Computed values

transition-state theory on HSE06-D3(BJ)//r²SCAN+rVV10 run on α-cristobalite SiO2(101) with 4.9 single silanols per nm², reaction O-AlMeCl* + NH2 → O-AlCl(CH2)* + NH3 (hydrogen abstraction by a radical; following O-H* + AlMe2Cl → O-AlMeCl* + CH4; the grafted Al is bonded to one O and one OH of the surface), 1.63 nm² cell (remark: not checked against measurements; a lower path may exist; depends by tenths of an eV on whether the radical is hydrogen-bonded; depends on whether the radical takes a hydrogen bond) finished: log10 of the rate of crossing the barrier in s⁻¹ (from the gas at 1 Torr, per free site, 100 °C) = 0.5, log10 of the rate of crossing the barrier in s⁻¹ (from the gas at 1 Torr, per free site, 200 °C) = 1.0, log10 of the rate of crossing the barrier in s⁻¹ (from the gas at 1 Torr, per free site, 300 °C) = 1.4, log10 of the rate of crossing the barrier in s⁻¹ (from the gas at 1 Torr, per free site, 400 °C) = 1.8, log10 of the rate constant of crossing the barrier in s⁻¹ (from the adsorbed state, 100 °C) = 6.5